We ran r²SCAN on r²SCAN+rVV10 geometries on a Cl atom (bonded to Al) of intact adsorbed AlCl3 on amorphous HfO2 with 6.7 F per nm² (coverage 0.84 per nm²) (remark: one small patch, and a learned potential made the glass; the surface is metastable, as it has a lower form) and found that its Bader atomic charge q(Cl) in the electronic ground state is -0.78 e, its final-state partial charge on Cl from Bader analysis, including the charge of the core hole is 0.06 e and its change in adsorbate Bader electron population from the ground state to the core-hole state (overestimates electron transfer) is 0.09. We ran DFT-r2SCAN on a Cl-for-O substitution (Cl_{O}) in monoclinic ZrO₂ (P2₁/c) (charge +3, on the O site with 3 Zr at 2.05 to 2.16 Å, atom: Cl with 2 O at 1.80 to 2.10 Å and 5 Zr at 2.50 to 3.30 Å, part of the defect) (remark: metastable, as the same atoms form a lower defect) and found that its ground-state q_Bader(Cl) is 0.01 e. When a Cl atom (bonded to Zr; one of 4 alike) of intact adsorbed ZrCl4 on AlN(101̄0) with one NH₂ adsorbed at each top-layer Al site and one H at each top-layer N site (at a coverage of 1.08/nm²) is calculated with r²SCAN on r²SCAN+rVV10 geometries, the Bader atomic charge q(Cl) in the electronic ground state is -0.63 e, the final-state partial charge on Cl from Bader analysis, including the charge of the core hole is 0.08 e, the change in adsorbate Bader electron population from the ground state to the core-hole state (overestimates electron transfer) is 0.16 and the full span of initial-state Cl 2p3/2 XPS shifts within the set of like atoms (highest − lowest) is 0.33 eV. We ran r²SCAN on r²SCAN+rVV10 geometries on a Cl atom (in ClMoO2; bonded to Mo) of the adsorbed product of the step MoO2Cl2 → MoO2Cl* + Cl* on bare (0001)-oriented cobalt surface (at a coverage of 1.19/nm²) (remark: the product may have lower forms) and found that its Bader atomic charge q(Cl) in the electronic ground state is -0.53 e, its final-state partial charge on Cl from Bader analysis, including the charge of the core hole is 0.02 e and its change in adsorbate Bader electron population from the ground state to the core-hole state (overestimates electron transfer) is 0.79. We ran r²SCAN on r²SCAN+rVV10 geometries on a surface Cl atom (bonded to Si of the adsorbate; 1.7 Å above the adsorbate-free surface's top heavy atom) beside reacted SiF2 (turned into ClF2Si (with Cl from the slab, on Si)) on chlorine-passivated Si(100)-2×1 surface with a single Cl on every dimer atom (at a coverage of 0.85/nm²) (remark: other products may be lower) and found that its Bader atomic charge q(Cl) in the electronic ground state is -0.73 e and its final-state partial charge on Cl from Bader analysis, including the charge of the core hole is 0.04 e. We ran r²SCAN on r²SCAN+rVV10 geometries on a Cl atom (in ClH2Si; bonded to Si) of reacted SiH2Cl2 (split into ClH2Si (on O) and Cl (on In)) on C-type (bixbyite) In₂O₃(111) without adsorbates (at a coverage of 0.56/nm²) (remark: other products may be lower) and found that its Bader atomic charge q(Cl) in the electronic ground state is -0.76 e, its final-state partial charge on Cl from Bader analysis, including the charge of the core hole is -0.01 e and its change in adsorbate Bader electron population from the ground state to the core-hole state (overestimates electron transfer) is 0.16. When an extra Cl atom in amorphous TiN (in one cell, at the highest saddle of the easiest endless path, with nearby atoms Ti 2.34, Ti 2.39, Ti 2.44, N 2.55, N 2.60, Ti 2.62, N 2.68, Ti 2.97 Å away) is calculated with DFT-r2SCAN (remark: a learned potential made the glass), the Bader charge on Cl is -0.74 e, the approximate V̄_Cl per atom is 13.4 Å³ and the maximum host-atom displacement (N atom) is 1.46 Å. When a Cl atom (in Cl3Mo; bonded to Mo; accepting an H bond from O; one of 3 alike) of the adsorbed product of the step O-H* + O-MoCl4* → (O)2MoCl3* + HCl (earlier: MoCl5 binds at O-H and loses Cl as HCl) on amorphous SiO₂ with a surface OH density of 4.1 nm⁻² (at a coverage of 0.69/nm²) is calculated with r²SCAN on r²SCAN+rVV10 geometries (remark: one small patch, and a learned potential made the glass; the surface is metastable, as it has a lower form; the product may have lower forms), the Bader atomic charge q(Cl) in the electronic ground state is -0.52 e, the final-state partial charge on Cl from Bader analysis, including the charge of the core hole is 0.08 e, the change in adsorbate Bader electron population from the ground state to the core-hole state (overestimates electron transfer) is 0.19 and the full span of initial-state Cl 2p3/2 XPS shifts within the set of like atoms (highest − lowest) is 0.38 eV. We ran r²SCAN on r²SCAN+rVV10 geometries on a Cl atom (in BCl2; bonded to B; one of 2 alike) of reacted BCl3 (split into BCl2 (on C) and Cl (on C)) on hydrogen-free diamond(100) (2×1) symmetric-dimer surface (at a coverage of 0.99/nm²) (remark: other products may be lower) and found that its Bader atomic charge q(Cl) in the electronic ground state is -0.68 e, its final-state partial charge on Cl from Bader analysis, including the charge of the core hole is 0.03 e and its change in adsorbate Bader electron population from the ground state to the core-hole state (overestimates electron transfer) is 0.26. We ran r²SCAN on r²SCAN+rVV10 geometries on a Cl atom (bonded to Si) of intact adsorbed SiMeCl3 on bare (0001)-oriented ruthenium surface (at a coverage of 0.99/nm²) (remark: at best metastable, as a reacted form is lower; the hole is probably overscreened in this small cell; a charge-transfer final state, so the main line may lie higher) and found that its final-state partial charge on Cl from Bader analysis, including the charge of the core hole is -0.10 e and its change in adsorbate Bader electron population from the ground state to the core-hole state (overestimates electron transfer) is 0.64. When a Cl atom (bonded to 3 Ir of the surface) of the adsorbed product of the step MoCl5 → MoCl4* + Cl* on bare (111)-oriented iridium surface (at a coverage of 0.98/nm²) is calculated with r²SCAN on r²SCAN+rVV10 geometries (remark: the product may have lower forms), the Bader atomic charge q(Cl) in the electronic ground state is -0.34 e, the final-state partial charge on Cl from Bader analysis, including the charge of the core hole is 0.02 e and the change in adsorbate Bader electron population from the ground state to the core-hole state (overestimates electron transfer) is 0.69. When a Cl atom (bonded to O of the surface) of reacted Cl2 (split into Cl (on O) and Cl (on Ga)) on bare β-Ga2O3(010) (coverage 0.73 per nm²) is calculated with r²SCAN on r²SCAN+rVV10 geometries (remark: the surface is metastable, as it has a lower form; other products may be lower; less sure, as electrons probably drifted into a level that the hole pulls down), the final-state partial charge on Cl from Bader analysis, including the charge of the core hole is 0.49 e and the change in adsorbate Bader electron population from the ground state to the core-hole state (overestimates electron transfer) is 0.66. We ran r²SCAN on r²SCAN+rVV10 geometries on a Cl atom (in ClSi; bonded to Si) of reacted SiCl2 (split into ClSi (on W) and Cl (on W)) on bare W(110) (coverage 0.88 per nm²) (remark: other products may be lower) and found that its Bader atomic charge q(Cl) in the electronic ground state is -0.75 e, its final-state partial charge on Cl from Bader analysis, including the charge of the core hole is -0.08 e and its change in adsorbate Bader electron population from the ground state to the core-hole state (overestimates electron transfer) is 0.83. We ran DFT-r2SCAN on Clᵢ diffusion in Ta₂C (P3̄m1) (ground state Cl on an C site with that C atom ejected, highest saddle for diffusion in the (001) plane, Cl coordinated by 4 Ta and 1 C) and found that its Bader charge on Cl is -1.06 e and its Cl Bader volume is 14.1 Å³. When a Cl atom (bonded to Mo, and to Rh of the surface; one of 2 alike) of intact adsorbed MoOCl4 on bare (111)-oriented rhodium surface (at a coverage of 1.01/nm²) is calculated with r²SCAN on r²SCAN+rVV10 geometries (remark: at best metastable, as a reacted form is lower), the Bader atomic charge q(Cl) in the electronic ground state is -0.48 e, the final-state partial charge on Cl from Bader analysis, including the charge of the core hole is -0.01 e and the change in adsorbate Bader electron population from the ground state to the core-hole state (overestimates electron transfer) is 0.70. We ran DFT-r2SCAN on a Cl–La defect pair (Cl_{O}–La_{Al}) in corundum (Al₂O₃) (charge +1, atom: Cl with 3 Al at 2.14 to 2.24 Å, 1 La at 2.66 Å and 7 O at 2.68 to 2.76 Å, part of the defect) and found that its ground-state q_Bader(Cl) is -0.86 e. When a Cl atom (bonded to Al, and to Ta of the surface) of intact adsorbed AlMe2Cl on bare cubic TaN(100), distorted (coverage 0.65 per nm²) is calculated with r²SCAN on r²SCAN+rVV10 geometries (remark: the thin slab distorts; the surface is metastable, as it has a lower form), the Bader atomic charge q(Cl) in the electronic ground state is -0.79 e, the final-state partial charge on Cl from Bader analysis, including the charge of the core hole is -0.08 e and the change in adsorbate Bader electron population from the ground state to the core-hole state (overestimates electron transfer) is 0.31. We ran r²SCAN on r²SCAN+rVV10 geometries on a Cl atom (in BCl2; bonded to B; accepting an H bond from O; one of 2 alike) of the adsorbed product of the step O-H* + BCl3 → O-BCl2* + HCl on hydroxylated wurtzite ZnO(10-10), with 3.0 terminal OH, 3.0 bridging OH and 3.0 H2O per nm² (coverage 0.75 per nm²) (remark: the product may have lower forms) and found that its Bader atomic charge q(Cl) in the electronic ground state is -0.73 e, its final-state partial charge on Cl from Bader analysis, including the charge of the core hole is 0.02 e, its change in adsorbate Bader electron population from the ground state to the core-hole state (overestimates electron transfer) is 0.20 and its full span of initial-state Cl 2p3/2 XPS shifts within the set of like atoms (highest − lowest) is 0.07 eV. We ran r²SCAN on r²SCAN+rVV10 geometries on a Cl atom (bonded to 2 La of the surface; accepting 2 H bonds from O) of reacted HCl (split into Cl (on La) and H (on O)) on hydroxylated hexagonal La₂O₃(0001) surface at a coverage of 10.0 OH nm⁻² (at a coverage of 0.83/nm²) (remark: one of several forms of this termination; the surface is metastable, as it has a lower form; other products may be lower) and found that its Bader atomic charge q(Cl) in the electronic ground state is -0.80 e.